PBEsol on r2SCAN geometries gives an extra Be atom in amorphous TaN (relaxed from the largest voids, mean over sites) (remark: not checked against measurements; a learned potential made the glass) a dissolution energy relative to bulk Be of -0.63 eV. PBE0-D3(BJ)//ωB97X-D3(BJ) gives the gas-phase dissociative ionization e⁻ + Mo(EtCp)H2 → MoH2⁺ (rearranged) + EtCp + 2 e⁻ (remark: not checked against measurements) a 0 K thermochemical threshold energy of 10.47 eV. ωB97M-V//ωB97X-D3(BJ) predicts that gaseous RhH(PF3) (name: hydrido(trifluorophosphine)rhodium) has a Rh 4d character of the vertically ionized orbital of 80 %, a Rh 5s character of the vertically ionized orbital of 10 % and a root-mean-square radius of the orbital emptied on vertical ionisation of 1.3 Å. r²SCAN predicts that an O atom (bonded to 2 In and 1 Ga; 3.40 Å from the defect) at an O vacancy (charge +2; the missing O was bonded to 2 In and 1 Zn; nearest metals In at 2.5 Å, In at 2.5 Å, Zn at 2.6 Å, Ga at 2.7 Å and Ga at 3.4 Å) in amorphous 2:1:1 indium-gallium-zinc oxide (remark: not checked against measurements; a learned potential made the glass; without the cell's charged background, about 0.2 eV higher per unit of positive charge; with the core hole its sign may differ) has an initial-state O 1s core-level binding energy shift relative to the O average in the defect-free film of 0.05 eV and an O 1s BE shift (initial state only, same atom, defective minus pristine) of 0.15 eV. r2SCAN+rVV10//rev-vdW-DF2 gives the surface reaction CH2N_ads → CH2_ads + N_ads on single-crystal Ru(0001) (remark: not checked against measurements) an energy of reaction with all species adsorbed separately of -0.51 eV. optB88-vdW//rev-vdW-DF2 gives the reaction of adsorbed NH3 with adsorbed Cl to form adsorbed NH2 and adsorbed HCl on the Si-terminated (111) facet of NiSi2 (remark: the same calculation in rev-vdW-DF2 missed its lab check; a lower minimum lies just before the saddle; the top lies below the separated reactants or products) an ETS − EIS, with the reactants adsorbed separately as the initial state of 1.03 eV. r2SCAN+rVV10 gives a stack of α-In2Se3 (fourfold side down), α-In2Se3 (fourfold side down) and α-In2Se3 (fourfold side up) (bottom to top) in AbBcA CbBaC AcBbA stacking (stacking sequence read from the bottom up, capital letters denote anions) (remark: not checked against measurements; rough, as the gap is nearly or fully closed) an interplanar spacing across the van der Waals gap between layers 1 and 2 from the bottom of 3.099 Å and an interplanar spacing across the van der Waals gap between layers 2 and 3 from the bottom of 3.118 Å. ωB97M-V//ωB97X-D3(BJ) predicts that the gas-phase ion-pair formation e⁻ + SiMeI3 → SiMeI2⁺ + I⁻ + e⁻ (remark: not checked against measurements) has a 0 K thermochemical threshold energy of 7.02 eV. r²SCAN gives the Ti_Mo + C_i defect complex in Mo (Im-3m) (108-site supercell, pair separation 3.52 Å, 2 common host neighbors, C coordinated by 6 Mo) a closest C-Mo contact of 1.95 Å. RPBE ΔSCF on r2SCAN+rVV10 geometries gives an O atom (bonded to H and C, and to Cu of the surface) of intact adsorbed ethylene glycol on clean Cu(111) (coverage 1.14 × 10¹⁴ cm⁻²) an O 1s binding energy (referenced to the Fermi level, calibrated to one measured line) of 532.85 eV. rev-vdW-DF2 predicts that CH3C(CH)NC adsorbed on Co/Si-terminated CoSi(100) has a closest C(ads)–Co(surf) contact of 1.79 Å, a closest C(ads)–Si(surf) contact of 1.88 Å, a length of the longest C-N bond within the adsorbed species of 1.40 Å, a length of the longest C-C bond within the adsorbed species of 1.51 Å and an internal C-H bond length of the adsorbate of 1.10 Å. rev-vdW-DF2 gives the reaction Ni(acac)* → Ni(CH3C(O)CHC(CH2)O)* + H* on Ni(111) (acac: acetylacetonate) (remark: this method puts whole depositions too far uphill) an energy of reaction with all species adsorbed separately of -0.26 eV. r²SCAN gives a Zn atom (bonded to 4 O; 3.61 Å from the defect) at interstitial H (charge -1; as a hydroxyl; nearest metals Ga at 2.5 Å, Zn at 2.6 Å, Zn at 2.6 Å, In at 2.6 Å and Zn at 2.7 Å) in amorphous In-Ga-Zn oxide (In:Ga:Zn = 1:1:4) (remark: such values missed their lab check; a learned potential made the glass; it may ionize in a larger cell; metals trap two of the electrons, and in HSE06 such forms are almost never as stable as charge +1) a QCC C_Q for Zn-67 of 10.9 MHz and a η (EFG) of 0.75. CCSD(T)//PBE0-D3(BJ) predicts that the gas-phase reaction [GaCl2(OH)]2 → 2 GaCl2(OH) (remark: not checked against measurements) has a heat of dissociation at 298 K of 203.8 kJ mol⁻¹. BEEF-vdW on rev-vdW-DF2 geometries gives an ordered monolayer of the phosphonic acid C12H27O3P (R-PO(OH)2 → RPO3H* + ½ H2, R = dodecyl) on clean Co(0001) (3.17 molecules/nm², 1 per cell) (remark: not checked against measurements) a per-molecule reaction energy ΔEr (from the uncoated surface and gaseous reactant, ΔEr < 0 favorable) of -1.91 eV and a work function of the bare surface of 5.13 eV. transition-state theory on ωB97M-V//r2SCAN+rVV10 gives the reaction O-Hf(OMe)3* + H2S → O-Hf(OMe)2(SH)* + MeOH (co-reactant's ligand exchange; following O-H* + Hf(OMe)4 → O-Hf(OMe)3* + MeOH; the grafted Hf is bonded to one O and one OH of the surface) on low-cristobalite SiO2(101) with 4.9 single silanol groups per square nanometre (A = 1.63 nm² per surface cell) (remark: r2SCAN+rVV10 missed its lab check on barriers; the products lie above the transition state) a log10 of the gas-surface reaction rate in s⁻¹ per free site at a reactant gas pressure of 1 Torr and 100 °C of 2.8, a log10 of the gas-surface reaction rate in s⁻¹ per free site at a reactant gas pressure of 1 Torr and 200 °C of 2.6, a log10 of the gas-surface reaction rate in s⁻¹ per free site at a reactant gas pressure of 1 Torr and 300 °C of 2.5, a log10 of the gas-surface reaction rate in s⁻¹ per free site at a reactant gas pressure of 1 Torr and 400 °C of 2.4, a log10 of the rate coefficient in s⁻¹ for crossing the barrier out of the adsorbed state at 100 °C of 7.5 and a log10 of the rate coefficient in s⁻¹ for crossing the barrier out of the adsorbed state at 200 °C of 8.3. r2SCAN on r2SCAN+rVV10 geometries predicts that the reaction Si-O + NH3 → Si-NH2 + H-O of one molecule with one Si-O bond in Si42C10O64 model of amorphous silicon oxycarbide containing 9 at.% carbon and no hydrogen (attack at the Si of one SiO3C1 unit, 1.66 Å bond taken as typical, leaving O shared by 2 Si with a bridging angle of 129°) (remark: the same calculation in r2SCAN+rVV10 missed its lab check on reaction energies; the glass is a bond-switching model) has an overall reaction energy from the free gas molecule and guest-free glass to the product (negative if downhill) of 1.20 eV. r2SCAN + T-matrix and Boltzmann transport predicts that interstitial B in zinc-blende InP (F-43m) (charge +1, no free-carrier scattering, 1e20 defects/cm³) (remark: this method missed its lab check on dopants that give free carriers; the defect's scattering is probably a little low) has a κph at T = 200 K of 27.6 W/(m·K), a κph at T = 400 K of 15.7 W/(m·K) and a κph at T = 600 K of 11.1 W/(m·K). r2SCAN+rVV10 predicts that wurtzite AlN with Sr on 12.5% of the cation sites and Zr on 12.5% of the cation sites (stress-free, one quasi-random Al36Sr6Zr6N48 cell) has an average Born effective charge of N perpendicular to the c axis of -2.73 e and a mean Born effective charge of nitrogen parallel to the c axis of -2.84 e. PBEsol + Boltzmann transport predicts that the aluminum-terminated CsCl-type RuAl(100) surface after adsorption of one chlorine atom per cell (surface cell area 142 Å²) (remark: the same calculation in r2SCAN missed its lab check on pure metals; a wider cell would probably scatter more) has a diffuse scattering fraction 1 - p (0 for specular scattering) of 0.022, a surface-scattering contribution to the resistivity–thickness product per surface, thick-film limit of 0.19 μΩ cm nm, a diffuse scattering cross section per defect of 1.2 Å² and a ρt (defective) − ρt (clean), scaled to an areal defect density of 1 nm⁻² of 0.11 μΩ cm nm. scalar-relativistic LDA gives a two-atom system of uncharged La and Ir in free space (lowest electronic state found, head-on collision, vs. center-of-mass energy) (remark: not checked against measurements) a r_min(E = 1000 eV) of 0.767 Å and a r_min(E = 3000 eV) of 0.568 Å. rev-vdW-DF2 on r2SCAN+rVV10 geometries predicts that single Ti atom on free-standing monolayer 1H-MoS2 with one S of the top layer substituted by O (remark: not checked against measurements; assumes that the spin changes freely) has a penetration barrier from above, relative to the landing site of 2.67 eV and a bottom-to-top penetration barrier (Eb) from the as-landed adsorbed state of 1.62 eV. HSE06 predicts that oxygen atom at a regular site near the amorphous SiO2/amorphous InGaZnO4 interface, structural model 2 (3.4 Å into the amorphous InGaZnO4 from interface 2, total charge +1, reaction: O-H → H on another O, sought towards the channel's middle) (remark: one path at one site in one model; an end point may not be fully relaxed; not checked against measurements) has a forward energy barrier of 0.51 eV. r2SCAN ΔSCF on r2SCAN+rVV10 geometries gives a C atom (in C4MoO4; bonded to O and Mo, and to Rh of the surface) of reacted Mo(CO)6 (split into C4MoO4 (on Rh) and 2 × CO (on Rh)) on clean Rh(111) (coverage 1.01 × 10¹⁴ cm⁻²) (remark: not checked against measurements; other products may be lower) a C 1s core-level shift (work function of the adsorbate-free surface added) with respect to C bound to O and Mo in gaseous molybdenum hexacarbonyl of -3.16 eV, an initial-state part of the C 1s shift (relative to C bonded to O and Mo in gaseous hexacarbonylmolybdenum, after adding the adsorbate-free surface's work function) of -0.39 eV and a final-state (screening) part of the C 1s shift (relative to C bonded to O and Mo in gaseous hexacarbonylmolybdenum, after adding the adsorbate-free surface's work function) of -2.77 eV. HSE06 predicts that a substitutional Cr impurity at the Si site in beta-Si3N4 (charge -1, spin 3/2, about Cs symmetry, nucleus: N with 2 Si at 1.70 Å and 1 Cr at 1.89 Å, 1.89 Å from the atom with the most spin) has a ¹⁴N isotropic hyperfine coupling constant of -5.05 MHz, a nitrogen-14 anisotropic hyperfine parameter (A∥ − a)/2 of -0.28 MHz, a ¹⁴N nuclear quadrupole coupling constant of -1.59 MHz, a quadrupole asymmetry parameter of 0.46, an integrated spin magnetization in the atom's Voronoi volume of 0.021 electrons and a local s-channel spin population (PAW-sphere projection) of -0.005 electrons. rev-vdW-DF2//r2SCAN+rVV10 predicts that the etch step *Ga + *AsH2 + HCl(g) → *Ga-Cl + AsH3(g) (HCl turning AsH2 into AsH3; once the site has reacted with 1 HCl) on GaAs(110), with one OH on each top Ga and one H on each top As (surface area of 1.35 nm² per cell) (remark: not checked against measurements; a barrierless path may exist; a higher saddle may lie on the way; a lower path may exist; a surface atom is also pulled from its site; other bonds change too; the saddle covers only a later part of the step; the surface is metastable, as it has a lower form) has a forward activation barrier starting from the adsorbed reactant of 0.78 eV. LAK ΔSCF on r2SCAN geometries gives an O atom (neighbours Ga at 1.85 Å (which has 4 O), Ga at 1.86 Å (4 O), Ga at 1.97 Å (5 O)) in amorphous In-Ga-Zn oxide (In:Ga:Zn = 1:4:1) (defect-free, quenched sample 2) (remark: not checked against measurements; a learned potential made the glass) an O 1s core-level shift (CLS) from the mean O binding energy in the pristine film of 0.18 eV. RPBE//r2SCAN+rVV10 predicts that the reaction La* + 3 F* + 3 Sn(acac)2(g) → La vacancy + La(acac)3(g) + 3 SnF(acac)(g) at a top La atom (originally bonded to 9 F) on LaF3 (0001) surface (surface area of 1.33 nm² per cell) (remark: r2SCAN+rVV10 missed its lab check on which materials etch) has an overall ΔE per removed atom of 1.32 eV. HSE06 on r2SCAN geometries predicts that an H atom (of a hydroxyl; nearest O at 1.000 and 1.75 Å; its O has Ga at 1.95 Å (which has 5 O), Zn at 2.10 Å (4 O), Zn at 2.10 Å (5 O)) at interstitial H (charge +1; as a hydroxyl; nearest metals Ga at 2.4 Å, Zn at 2.5 Å, Zn at 2.5 Å, Ga at 2.7 Å and Ga at 2.8 Å) in amorphous Ga-Zn mixed oxide with a molar Ga-to-Zn ratio of 2:1 (remark: such values missed their lab check, which had only other elements; a learned potential made the glass) has a ²H C_Q of 0.194 MHz and a η (EFG) of 0.05. r²SCAN predicts that F on C's site in C (Fd-3m) (charge -1, 2 unpaired electrons) has an off-center displacement of F of 0.47 Å. CCSD(T)//ωB97X-D3(BJ) gives the ligand-exchange pathway from HfI4 + SiH2Cl2 to HfClI3 + SiH2ClI in the gas phase (remark: not checked against measurements) an enthalpy of reaction at 298 K of 5.8 kJ mol⁻¹. r2SCAN on HSE06 geometries predicts that a vacancy of Si in HfSiO4 (I41/amd) (charge +1, spin 3/2, about Cs symmetry, nucleus: O with 1 Si at 1.78 Å and 2 Hf at 2.20 to 2.29 Å, 4.59 Å from the atom with the most spin, mean of 2 alike) (remark: this charge is never the stable one; a lower, rearranged state exists; the state is in doubt; the ground state is unsure) has a ¹⁷O nuclear quadrupole coupling e²Qq/h of -6.11 MHz and an integrated spin magnetization in the atom's Voronoi volume of 0.452 electrons.